Q: What does HISS give for Mg at the Hf position in monoclinic HfO2 (net spin 2 μB at charge +2 and 1 μB at charge +1) (remark: the same atoms are lower as another defect; the host also self-traps holes; such values missed their lab check)?
A: The vertical photoionization energy (hole release from charge +2) is 2.12 eV.

Q: What does HSE06 give for an O vacancy defect complexed with P at the Si position in α-quartz SiO2 (net spin 0 μB at charge +1 and 1 μB at charge 0, in a metastable form at charge 0) (remark: such energies were too low in their lab check)?
A: The vertical photoionization energy (electron release from charge 0) is 4.40 eV and the vertical emission energy if radiative (hole capture at charge 0) is 3.43 eV.

Q: What does HISS give for Si on Zr's site in monoclinic ZrO2 [P21/c] (net spin 1 μB at charge +1 and 0 μB at charge 0, in a metastable form at charge +1) (remark: the host also self-traps holes; such values missed their lab check)?
A: The vertical photoionization energy (hole release from charge +1) is 2.81 eV.

Q: What does HISS give for Zn at the Ga position complexed with O at the P position in zinc-blende GaP (net spin 1 μB at charge -1 and 0 μB at charge -2) (remark: one charge is never the lowest (negative U); the pair isn't bound at some charges; such values missed their lab check)?
A: The vertical photoionization energy (electron release from charge -2) is 1.78 eV and the vertical emission energy if radiative (hole capture at charge -2) is 0.76 eV.

Task: estimate the DD-r2SCAN result for Rh in an interstitial position in wurtzite GaN (net spin 2 μB at charge +1 and 1 μB at charge 0) (remark: such values missed their lab check).
Answer: vertical photoionization energy (electron release from charge 0) 2.33 eV and vertical emission energy if radiative (hole capture at charge 0) 1.36 eV

Q: What does DD-r2SCAN give for Rh at the Al position in alpha-Al2O3 [R-3c] (net spin 1 μB at charge -3 and 0 μB at charge -4) (remark: one charge is never the lowest (negative U); an unsure charge correction; such values missed their lab check)?
A: The vertical photoionization energy (electron release from charge -4) is 3.29 eV and the vertical emission energy if radiative (hole capture at charge -4) is 6.86 eV.

Task: estimate the r²SCAN result for Mo on In's site in bixbyite In2O3 [Ia-3] (on the In site with 6 O neighbours at a mean 2.19 Å, net spin 1 μB at charge +2 and 2 μB at charge +1, in a metastable form at charge +2) (remark: such energies were too low in their lab check).
Answer: vertical photoionization energy (electron release from charge +1) 0.86 eV

Task: estimate the HSE06 result for Li at the Ga position in monoclinic Ga2O3 (on the Ga site with 4 O neighbours at a mean 1.84 Å, net spin 3 μB at charge +1 and 2 μB at charge 0, in a metastable form at charge 0) (remark: the spin is unsure; the host also self-traps holes; such energies were too low in their lab check).
Answer: vertical photoionization energy (hole release from charge +1) 2.14 eV

Q: What does DD-r2SCAN give for P on O's site in InGaZnO4 [P2/m] (with its cations ordered, on the O site with 2 Ga + 2 Zn neighbours at a mean 2.03 Å, net spin 1 μB at charge 0 and 0 μB at charge -1, in a metastable form at charge -1) (remark: one charge is never the lowest (negative U); such values missed their lab check)?
A: The vertical photoionization energy (electron release from charge -1) is 2.04 eV and the vertical emission energy if radiative (hole capture at charge -1) is 2.04 eV.

Q: What does HSE06 give for Re at the Si position in beta-Si3N4 (net spin 1 μB at charge -4 and 2 μB at charge -5, in a metastable form at charge -5) (remark: one charge is never the lowest (negative U); an unsure charge correction; one charge would lose its carrier to a band; such energies were too low in their lab check)?
A: The vertical photoionization energy (electron release from charge -5) is 0.84 eV and the vertical emission energy if radiative (hole capture at charge -5) is 4.92 eV.

Q: What does HSE06 give for S at the C position in 4H-SiC (on the hexagonal site of C, net spin 0 μB at charge +2 and 1 μB at charge +1) (remark: such energies were too low in their lab check)?
A: The vertical photoionization energy (electron release from charge +1) is 1.17 eV and the vertical emission energy if radiative (hole capture at charge +1) is 1.97 eV.

Task: estimate the HISS result for H in an interstitial position complexed with a substitutional Ag impurity in c-Si (net spin 1 μB at charge -1 and 0 μB at charge -2) (remark: this level is far from its measurements; such values missed their lab check).
Answer: vertical photoionization energy (electron release from charge -2) 0.17 eV and vertical emission energy if radiative (hole capture at charge -2) 1.25 eV